Simulation summary

| crystal | symmetry | functional | bulk elastic modulus [GPa] | experiment |
|---|---|---|---|---|
| rock-salt CaO | Fm-3m | RPBE | 95 | bulk modulus 111 GPa (halite, static compression) |